Simulation summary

According to r2SCAN+rVV10, one CO molecule in low-density SiO2 glass (at one cell's bottleneck, in a ring of 10 Si and 10 O atoms, centred 2.86 Å from the nearest atom of the undisturbed glass, closest contact O to O 2.92 Å, at the transition state) (remark: the glass is a bond-switching model) has a Bader charge of the molecule of 0.00 e, a bond length in the molecule of 1.135 Å, a largest displacement of an atom of the glass of 0.09 Å and a strain energy of the glass of 0.01 eV.
At the r2SCAN+rVV10 level, one NH3 molecule in Si27C18O45H54 model of organosilicate glass (SiCOH) with a methyl-to-silicon ratio of 2:3 (at rest in the deepest energy well of a single cell, centered 3.16 Å from the closest atom of the undisturbed matrix, with a closest contact of 2.34 Å between H and O) (remark: the glass is a bond-switching model) shows a Bader charge of the molecule of 0.01 e, a longest bond length in the molecule of 1.021 Å, a largest displacement of an atom of the glass of 0.19 Å and a strain energy of the glass of 0.02 eV.
According to r2SCAN+rVV10, one N2 molecule in organosilicate glass (SiCOH) with CH3/Si = 1/3 (Si30C10O55H30 model) (transition state with closest guest–host pair N···H at 2.48 Å, in one cell's bottleneck centred 1.79 Å from the nearest atom of the glass without the guest) (remark: the glass is a bond-switching model; what the saddle joins is unconfirmed; the top is approximate, as no saddle converged) has a Bader charge of the molecule of -0.01 e, a bond length in the molecule of 1.112 Å, a largest displacement of an atom of the glass of 1.57 Å and a strain energy of the glass of 0.11 eV.
At the r2SCAN+rVV10 level, one CH4 molecule in amorphous SiO2 (OH/Si = 1/6, modeled as Si36O75H6) (transition state with closest guest–host pair H···O at 2.27 Å, in one cell's bottleneck centred 0.54 Å from the nearest atom of the glass without the guest) (remark: the glass is a bond-switching model) shows a Bader charge of the molecule of 0.01 e, a longest bond length in the molecule of 1.090 Å, a largest displacement of an atom of the glass of 3.21 Å and a strain energy of the glass of 0.84 eV.
At the r2SCAN+rVV10 level, one H2O molecule in a-Si4O5N2 (at one cell's bottleneck, in a ring of 9 Si, 2 N and 7 O atoms, centred 2.12 Å from the nearest atom of the undisturbed glass, closest contact O to Si 2.03 Å, at the transition state) (remark: a learned potential made the glass; for the intact gas, which may also react with the glass; a lower path may be missing; the top is approximate, as no saddle converged) shows a Bader charge of the molecule of 0.02 e, a longest bond length in the molecule of 0.969 Å, a largest displacement of an atom of the glass of 0.31 Å and a strain energy of the glass of 1.15 eV.
At the r2SCAN+rVV10 level, one NH3 molecule in non-crystalline SiCN hydrogenated to 39 at.% H (cell formula Si36N22C28H54) (at rest in the deepest energy well of a single cell, centered 2 Å from the closest atom of the undisturbed matrix, with a closest contact of 1.90 Å between N and H) (remark: the glass is a bond-switching model) shows a Bader charge of the molecule of 0.02 e, a longest bond length in the molecule of 1.020 Å, a largest displacement of an atom of the glass of 0.27 Å and a strain energy of the glass of 0.05 eV.
At the r2SCAN+rVV10 level, one HCl molecule in BPSG oxide with atomic ratios B/Si = 3/14 and P/Si = 2/14 (simulation cell Si28B6P4O75) (at rest in the deepest energy well of a single cell, centered 3.12 Å from the closest atom of the undisturbed matrix, with a closest contact of 1.72 Å between H and O) (remark: the glass is a bond-switching model; for the intact gas, which may also react with the glass) shows a Bader charge of the molecule of -0.02 e, a bond length in the molecule of 1.328 Å, a largest displacement of an atom of the glass of 0.13 Å and a strain energy of the glass of 0.08 eV.
According to r2SCAN+rVV10, one CH4 molecule in phosphosilicate glass (PSG) with P:Si = 1:8 (Si32P4O74 model) (at rest in the deepest energy well of a single cell, centered 2.99 Å from the closest atom of the undisturbed matrix, with a closest contact of 2.53 Å between H and O) (remark: the glass is a bond-switching model) has a Bader charge of the molecule of 0.01 e, a longest bond length in the molecule of 1.092 Å, a largest displacement of an atom of the glass of 0.29 Å and a strain energy of the glass of 0.02 eV.
At the r2SCAN+rVV10 level, one H2 molecule in a-Si:H with C_H = 10 at.% (simulation cell: H12Si108) (transition state with closest guest–host pair H···Si at 2.25 Å, in one cell's bottleneck centred 2.23 Å from the nearest atom of the glass without the guest) (remark: a learned potential made the glass; for the intact gas, which may also react with the glass; the gas only turns or shifts at the saddle; the barrier is only a lower bound for its path) shows a Bader charge of the molecule of -0.14 e, a bond length in the molecule of 0.766 Å, a largest displacement of an atom of the glass of 0.40 Å and a strain energy of the glass of 0.30 eV.
According to r2SCAN+rVV10, one H2O molecule in SiOₓ (amorphous, x = 1.75, cell formula Si40O70) (transition-state structure in the ring of 7 Si and 5 O forming one cell's limiting constriction, whose centre lies 1.97 Å from the nearest atom of the undistorted network, shortest contact 2.16 Å from guest H to host O) (remark: the glass is a bond-switching model) has a Bader charge of the molecule of 0.01 e, a longest bond length in the molecule of 0.969 Å, a largest displacement of an atom of the glass of 0.52 Å and a strain energy of the glass of 0.45 eV.
At the r2SCAN+rVV10 level, one NH3 molecule in Si42C10O64 model of amorphous silicon oxycarbide containing 9 at.% carbon and no hydrogen (at rest in the deepest energy well of a single cell, centered 2.38 Å from the closest atom of the undisturbed matrix, with a closest contact of 1.97 Å between N and Si) (remark: the glass is a bond-switching model; for the intact gas, which may also react with the glass) shows a Bader charge of the molecule of 0.08 e, a longest bond length in the molecule of 1.026 Å, a largest displacement of an atom of the glass of 0.35 Å and a strain energy of the glass of 1.16 eV.
At the r2SCAN+rVV10 level, one N2 molecule in a-Al2SiO5 (at rest in the deepest energy well of a single cell, centered 2.6 Å from the closest atom of the undisturbed matrix, with a closest contact of 2.67 Å between N and O) (remark: a learned potential made the glass) shows a Bader charge of the molecule of -0.04 e, a bond length in the molecule of 1.113 Å, a largest displacement of an atom of the glass of 0.15 Å and a strain energy of the glass of 0.09 eV.